Computed values

Q: What does ωB97M-V//ωB97X-D3(BJ) give for the reaction of RuHF4 with H2 to form RuH2F3 and HF in the gas phase (remark: this method missed its lab check on activation energies; a lower saddle may exist; one step's saddle wasn't found in DFT)?
A: The transition-state enthalpy at 298 K relative to the separated reactants, quartet path, step 1 of 2 is 168.3 kJ/mol.